Computed values

Within r2SCAN meta-GGA, cubic Ca6Sn2NF in Fm-3m, no. 225 (temperature: 300, grain: 20) is found to have a lattice thermal conductivity in its best direction at 300 K by the Boltzmann equation in r2SCAN of 3.48 W/(m K), a mean lattice thermal conductivity with one isotope of each element at 300 K by the Boltzmann equation in r2SCAN of 3.54 W/(m K), a share of the heat-carrying phonons' scattering that is by four-phonon collisions at 300 K by the Boltzmann equation in r2SCAN of 15.5 %, a free path beyond which half of the heat is carried at 300 K by the Boltzmann equation in r2SCAN of 18.2 nm, a lattice thermal conductivity along a at 300 K by the Boltzmann equation in r2SCAN of 3.48 W/(m K) and a lattice thermal conductivity along b at 300 K by the Boltzmann equation in r2SCAN of 3.48 W/(m K).